First-principles data

- Ir [Fm-3m, no. 225], Cu-O complex (substitutional Cu and off-center substitutional O on two Ir sites), 108 atoms in the defect-free supercell: DFT (r2SCAN) distance between the copper and oxygen atoms in the most energetically favorable arrangement found 1.92 Å